First-principles data

When a missing O atom near the interface of Al2O3 on In0.5Ga0.5As(001) terminated by cations (0.8 Å into the amorphous Al2O3 from interface 2, the lower cation-terminated (001) face of In0.5Ga0.5As against Al2O3, at a site bonded to 1 Al + 1 Ga + 1 In) is calculated with HISS (remark: one site in one model; includes a wider rearrangement of the stack; the same calculation in HSE06 missed its lab check), the effective correlation energy U (charge 0) is 1.22 eV and the effective correlation energy U (charge -1) is 0.04 eV.